| crystal | space group | method | result |
|---|---|---|---|
| Cs2Sb2O5 | P1 | r2SCAN meta-GGA | formation energy per atom -1.64 eV per atom |
| Pt4TiHf2Sb4 | I-42m | r2SCAN meta-GGA | per-atom electron population of the occupied Hf(5d) states 3.0; hafnium 5d band centre (filled states only, valence band top at zero) -2.99 eV; per-atom electron population of the occupied Ti(3d) states 2.8; titanium 3d band centre (filled states only, valence band top at zero) -2.03 eV; per-atom electron population of the occupied Pt(5d) states 8.9; platinum 5d band centre (filled states only, valence band top at zero) -4.09 eV |
| Pt2Rh2Mo | C2/m | r2SCAN meta-GGA | formation energy per atom -0.22 eV per atom |
| VSrBaS4 | P2_1/m | r2SCAN+rVV10 | formation energy per atom -1.88 eV per atom |
| Ca2Pt4AgGa3 | P-4m2 | r2SCAN meta-GGA | mean Bader charge on calcium atoms 1.46 e; mean Bader charge on platinum atoms -1.08 e; mean Bader charge on silver atoms -0.08 e; mean Bader charge on gallium atoms 0.50 e |
| Bi2CaO4 | Imma | r2SCAN + SOC | valence-band spin-splitting energy 0.00 meV; k-linear spin-splitting coefficient of the valence band 0.00 eV Å; conduction band spin-splitting energy 0.00 meV; coefficient α of the linear-in-k spin splitting in the conduction band 0.00 eV Å |
| CaPdAu4 | F-43m | r2SCAN meta-GGA | formation energy per atom -0.44 eV per atom |
| GaIn3Mg | P-1 | r2SCAN meta-GGA | C11 70.8 GPa; C12 38.8 GPa; C13 28.4 GPa; C22 71.8 GPa; C23 38.0 GPa; C33 53.1 GPa |
| HgMgSe2 | P1 | HSE06 hybrid DFT | computed smallest valence-to-conduction band separation at the same k-point 1.75 eV; computed band gap with SOC 1.68 eV; computed minimum direct band gap with spin-orbit coupling 1.68 eV |
| NaKCsH3 | P2_1/m | r2SCAN meta-GGA | magnitude of CQ(K) 1.46 MHz; highest K NQR frequency 0.832 MHz; EFG Vzz (Na) 0.28 ×10²¹ V/m²; asymmetry parameter η of the Na EFG tensor 0.44; magnitude of CQ(Na) 0.701 MHz; highest Na NQR frequency 0.362 MHz |
| ZnCo2Cr | P4/mmm | r2SCAN meta-GGA | EFG Vzz (Cr) -1.99 ×10²¹ V/m²; asymmetry parameter η of the Cr EFG tensor 0.18; magnitude of CQ(Cr) 7.23 MHz; highest Cr NQR frequency 3.64 MHz; EFG Vzz (Co) 2.41 ×10²¹ V/m²; asymmetry parameter η of the Co EFG tensor 0.05 |
| Pb2BaSb2 | R-3m | r2SCAN+rVV10 | mean atomic volume 36.3 Å³/atom |